Calculated properties

Crystal	Symmetry	Theory	Remark	Bulk modulus divided by modulus of rigidity	Longitudinal sound velocity [km/s]	Transverse acoustic velocity [km/s]	Debye sound velocity vD [km/s]	θD [K]	Minimum lattice contribution to the thermal conductivity [W/(m·K)]
Co6ScGe4Si2	P6/mmm	r2SCAN	metallic, and in good metals electrons carry most of the heat	1.58	6.77	3.97	4.40	565	1.5
V4C2AsP	P-6m2	r2SCAN	metallic, and in good metals electrons carry most of the heat	1.56	8.30	4.88	5.41	716	2.0
Co3SbP4O16	Pm	r2SCAN+U	-	1.22	5.40	3.38	3.72	491	1.3
V3Mg2O8	C2/m	r2SCAN+U	-	2.60	7.46	3.76	4.22	573	1.7